Calculated properties

monoclinic NbAsP in P2/m, no. 10, 1 + 1 superlattice
functional: r2SCAN
average P nearest-neighbor distance: 2.446 Å
average As nearest-neighbor distance: 2.521 Å